bare Ru(0001), band of the antisymmetric N-C stretch of CH3 bonded to N (mixed with the rock of CH3 bonded to N; the higher in wavenumber of 2 such; 4 modes per cell) at the reacting site after the step Ta(NMe2)5 → Ta(NMe2)4* + NMe2*, 1.0 nm² cell / r2SCAN+rVV10 (remark: the product may have lower forms) / bond length averaged over the stretching bonds 1.454 Å / bond-projected interatomic force constant in Cartesian coordinates 19.1 eV/Å² / assigned motion's contribution to the vibrational band 63 %
hydroxylated α-cristobalite SiO2(101) (single silanols, 4.9 OH/nm²), band of the O-H stretch of weakly hydrogen-bonded OH bonded to Si (the lower in wavenumber of 2 such; one mode per cell) at the reacting site after the step O-SiMe3* + MoO2Cl2 → O-MoO2Cl* + SiMe3Cl (earlier: SiMe3(NMe2) binds at O-H and loses NMe2 as HNMe2), 1.6 nm² cell / r2SCAN+rVV10 (remark: the product may have lower forms) / bond length averaged over the stretching bonds 0.966 Å / bond-projected interatomic force constant in Cartesian coordinates 47.9 eV/Å² / length of the H···O hydrogen bond 2.54 Å
amorphous InGaZnO4 surface model (OH coverage = 6.9 nm⁻²), band of the symmetric C-H stretch of CH3 bonded to Al (2 modes per cell) at the reacting site after the step O-H* + AlMe3 → O-AlMe2* + CH4, 1.2 nm² cell / r2SCAN+rVV10 (remark: one small patch, and a learned potential made the glass; the product may have lower forms) / bond length averaged over the stretching bonds 1.098 Å / bond-projected interatomic force constant in Cartesian coordinates 29.2 eV/Å²
hydroxylated α-Al2O3(0001) slab bearing 15.3 bridging OH per square nanometer of surface, band of the Al-O stretch of OH bonded to two Al and Hf (one mode per cell) at the reacting site after the step O-H* + HfI4 → O-HfI3* + HI, 1.4 nm² cell / rev-vdW-DF2 (remark: the product may have lower forms) / bond length averaged over the stretching bonds 1.869 Å
amorphous Si3N4 with 4.3 NH2 and 4.3 NH per nm², band of the symmetric N-H stretch of hydrogen-bonded NH2 bonded to Si (one mode per cell) at the reacting site after the step N-H* + SiMe3(NMe2) → N-SiMe3* + HNMe2, 1.2 nm² cell / rev-vdW-DF2 (remark: one small patch, and a learned potential made the glass; the product may have lower forms) / bond length averaged over the stretching bonds 1.024 Å
(NH2 + H)/Si(100)-(2×1) with one pair on every dimer and all pairs oriented alike along the row, band of the symmetric N-H stretch of NH2 bonded to Si (2 modes per cell) at the reacting site before the step N-H* + Hf(NEtMe)4 → N-Hf(NEtMe)3* + HNEtMe, 1.2 nm² cell / rev-vdW-DF2 / bond length averaged over the stretching bonds 1.024 Å
otherwise clean Si0.75Ge0.25(001)-2×1, band of the Si-H stretch of SiH bonded to Ge and two Si (one mode per cell) at the reacting site before the step H* + H* → H2(g) (at the two atoms of one dimer (Si-H and Si-H)), 2.4 nm² cell / rev-vdW-DF2 / bond length averaged over the stretching bonds 1.506 Å
clean Ir(111), band of the symmetric N-H stretch of NH2 bonded to two Ir (2 modes per cell) at the reacting site after the step N2H4 → NH2* + NH2* (N2H4 dissociates at its N-N bond), 1.0 nm² cell / rev-vdW-DF2 (remark: the product may have lower forms) / bond length averaged over the stretching bonds 1.026 Å
hydroxyl-terminated monoclinic HfO2(-111) with 2.3 terminal and 2.3 bridged OH per nm², band of the C-C stretch of CH2 bonded to C and Si (mixed with the C-C stretch of CH3 bonded to C; rock of CH3 bonded to C; the lower in wavenumber of 2 such; one mode per cell) at the reacting site after the step O-H* + Si(nPr)Cl3 → O-Si(nPr)Cl2* + HCl, 1.3 nm² cell / rev-vdW-DF2 (remark: the product may have lower forms) / bond length averaged over the stretching bonds 1.533 Å
2×1 reconstruction of clean Si0.25Ge0.75(001), band of the Si-H stretch of SiH bonded to two Ge and Si (one mode per cell) at the reacting site after the step SiH3CH3(g) → SiH2CH3* + H* (at the two atoms of one dimer (bare Si and bare Si)), 2.5 nm² cell / r2SCAN+rVV10 (remark: the product may have lower forms) / bond length averaged over the stretching bonds 1.494 Å / bond-projected interatomic force constant in Cartesian coordinates 16.1 eV/Å²
clean AlN(10-10) slab, band of the antisymmetric C-H stretch of CH3 bonded to N (mixed with the C-H stretch of CH3 bonded to N; the 2nd highest in wavenumber of 3 such; 7 modes per cell) at the reacting site after the step Hf(NMe2)4 → Hf(NMe2)3* + NMe2*, 0.9 nm² cell / rev-vdW-DF2 (remark: the product may have lower forms) / bond length averaged over the stretching bonds 1.108 Å
Mo(110), with half a layer of O in threefold hollows (2×1), band of the symmetric Mo-S stretch of SH bonded to three Mo (one mode per cell) at the reacting site after the step H2S → SH* + H* (H2S dissociates at a bond to H), 1.1 nm² cell / r2SCAN+rVV10 (remark: the product may have lower forms) / bond length averaged over the stretching bonds 2.506 Å / bond-projected interatomic force constant in Cartesian coordinates 5.1 eV/Å²
bare β-Ga2O3(010), band of the C-H stretch of CH3 bonded to Si (mixed with the antisymmetric C-H stretch of CH3 bonded to N; one mode per cell) at the reacting site after the step SiMe3(NMe2) → SiMe3* + NMe2*, 1.4 nm² cell / PBEsol (remark: the product may have lower forms) / bond length averaged over the stretching bonds 1.107 Å
bare W(110), band of the C-O stretch of O bonded to C and W (mixed with the antisymmetric deformation of CH3 bonded to C; the higher in wavenumber of 2 such; one mode per cell) at the reacting site after the step Ru(dmbd)(CO)3 → Ru(dmbd)(CO)2* + CO* (dmbd = 2,3-dimethylbutadiene), 1.1 nm² cell / rev-vdW-DF2 (remark: the product may have lower forms) / bond length averaged over the stretching bonds 1.259 Å